DFT results

melt-quenched amorphous InGaZnO₄ (quench rate 270 K/ps), In atom (with a share of the trapped electrons; neighbours O at 2.10, 2.11, 2.17 and 2.18 Å; nearest metal In at 2.86 Å; 2.38 Å from the defect) at an O vacancy holding one H (charge -1; as H on metal; the missing O was bonded to 2 In and 1 Ga; nearest metals In at 1.8 Å, Ga at 2.1 Å, In at 2.4 Å, In at 3.5 Å and Ga at 3.5 Å) / LAK ΔSCF on r2SCAN geometries (remark: not checked against measurements; a learned potential made the glass; it may ionize in a larger cell; metals trap two of the electrons, and in HSE06 such forms are almost never as stable as charge +1; without the cell's charged background, about 0.2 eV higher per unit of positive charge) / core-level In 3d binding-energy shift (relative to its element's mean in the defect-free film): -0.68 eV